Calculated properties

BaMg₂Zn₂ (space group No. 65)
functional: PET-OMat-S (machine-learned potential)
remark: without LO-TO splitting
highest Γ-point phonon frequency: 198 cm^-1

Ba2SrCa3As6 (space group R32)
functional: HSE06
calculated density: 4.210 g/cm³
mean nearest-neighbour distance: 2.848 Å
a: 8.234 Å
c: 18.78 Å
average distance from Ba to its 6 nearest neighbors: 3.332 Å
average distance from Sr to its 6 nearest neighbors: 3.289 Å

WRuN (space group P2/m)
functional: PET-OMAD-S (machine-learned potential)
remark: without LO-TO splitting
highest Γ-point phonon frequency: 669 cm^-1

HfNbSiN (space group No. 160)
functional: HSE12
density of states within about 0.2 eV of the Fermi energy: 0.150 states/eV per atom
average electron speed at the Fermi level: 4.361 10⁵ m/s

CdHg₅Te₆ (space group No. 157)
functional: PBEsol
aggregate shear-wave velocity V_S: 1.341 km/s
Debye temperature derived from elastic moduli: 138.0 K

Sr₃PtO₄ (space group No. 139), fixed Ba₃PtO₄ cell
functional: HSE06
computed band gap: 3.06 eV

AgCuAu₂ (space group No. 25)
functional: r2SCAN
calculated density: 14.58 g/cm³
mean nearest-neighbour distance: 2.791 Å
a: 2.826 Å
lattice constant b: 4.664 Å
c: 4.885 Å
average nearest-neighbor distance at the 12-coordinate Au site: 2.837 Å

AuPb (space group P21/m)
functional: HSE06
remark: doubtful
average electron speed at the Fermi level: 11.31 10⁵ m/s

Ba₂PdPtTe₂ (space group No. 7)
functional: HISS
volume per atom: 29.1 Å³/atom

ZrTa₂C₂ (space group No. 71)
functional: PBEsol
computed band gap: 0.00 eV

divanadium pentasulfide (V₂S₅) (space group No. 11), (001) biaxial strain, ε = +1%
functional: r2SCAN+rVV10
volume per atom: 20.4 Å³/atom

Hf₃Ge₃N₈ (space group No. 166), (112̄0) biaxial strain, ε = +1.5%
functional: SevenNet-0 (machine-learned potential)
energy relative to the unstrained structure: 5.948 meV/atom
mean biaxial stress (tension positive): 5.358 GPa

ordered Al₀.₅Ga₀.₅N (space group No. 26)
functional: TM
computed band gap: 3.08 eV

HgGaAlS₃Se (space group No. 1)
functional: r2SCAN
lowest zone-center optical phonon frequency (negative if imaginary): 50.57 cm^-1
mean clamped-ion dielectric constant: 6.021
directionally averaged long-wavelength refractive index: 2.454

calcium pyrotantalate (Ca₂Ta₂O₇) (space group No. 12)
functional: PBEsol
static ε_r: 9.7
experiment: Ca2Ta2O7 (monoclinic weberite polytype): static permittivity 22.6 (ceramic, microwave frequency, corrected for porosity)

CdMn4Se4Te (space group Cm)
functional: PBEsol+DMFT
remark: not the ground state
highest long-lived on-site d-electron moment in the paramagnetic (PM) phase: 4.798 Bohr magnetons
highest instantaneous on-site magnetic moment of the d electrons: 4.819 Bohr magnetons

Ca₄BiSe₂I (space group No. 139)
functional: r2SCAN
volume per atom: 30.3 Å³/atom

ordered Ge₀.₅Sn₀.₅TaC (space group No. 119)
functional: PBEsol
remark: without LO-TO splitting
highest Γ-point phonon frequency: 658 cm^-1

Ba₂HfPdO₆ (space group No. 225)
functional: PBEsol+DMFT
computed band gap: 2.44 eV

KH (space group Pm-3m), on the lattice of RbH
functional: r2SCAN
remark: without LO-TO splitting
highest Γ-point phonon frequency: 253 cm^-1

ordered PbS₀.₂₅Se₀.₅Te₀.₂₅ (space group No. 25)
functional: HSE06
E_form: -0.53 eV/atom

Sc₆N₃S₂O (space group No. 12)
functional: vdW-DF3-opt2
volume per atom: 13.2 Å³/atom

ordered Sr₀.₅Ca₀.₅Se₀.₅Te₀.₅ (space group No. 160)
functional: M08-SO
computed band gap: 4.26 eV

MgSiO3 (space group C2/m), +2.4% biaxial strain in the (001) plane, other dimensions held
functional: PBEsol
energy relative to the unstrained structure: 10.68 meV/atom
mean biaxial stress (tension positive): 7.067 GPa